Calculated properties

[r2SCAN] Mo4Co3 (P6/mmm): average DOS within approximately ±0.4 eV of the Fermi level = 1.028 states/eV per atom
[r2SCAN+SOC] cubic TbAl2 (Fd-3m, no. 227), substitutional yttrium impurity at the terbium site, Y doping level: 25%: average DOS within approximately ±0.4 eV of the Fermi level = 0.769 states/eV per atom, M_tot per cell = 19.26 μB, largest local magnetic moment (spin contribution) = 5.966 μB, highest atom-resolved orbital moment mL in absolute value = 0.642 μB
[optPBE-vdW] tetragonal TiPt6Sn (P4/mmm, no. 123), neutral antisite titanium on the tin sublattice, 32-site supercell: average DOS within approximately ±0.4 eV of the Fermi level = 0.529 states/eV per atom
[LDA] triclinic Y3Co2Sn3 (P-1, no. 2), substitutional lead impurity at the tin site (3-fold site), on 1 of 12 sublattice sites: average DOS within approximately ±0.4 eV of the Fermi level = 0.693 states/eV per atom
[r2SCAN] monoclinic NbPt7 (C2/m, no. 12), neutral antisite niobium on the platinum sublattice (next to 2 Nb and 10 Pt), 32-site supercell: average DOS within approximately ±0.4 eV of the Fermi level = 0.699 states/eV per atom
[HSE06] V8Rh (I4/mmm): average DOS within approximately ±0.4 eV of the Fermi level = 0.864 states/eV per atom
[LDA] La3S4 (I-43d) (remark: doubtful: the average over energy may be far from the value at the Fermi level itself, and can even change the other way): average DOS within approximately ±0.4 eV of the Fermi level = 0.693 states/eV per atom
[r2SCAN] ScZr6N8 (Fm-3m), neutral N interstitial, 30-atom cell: average DOS within approximately ±0.4 eV of the Fermi level = 0.180 states/eV per atom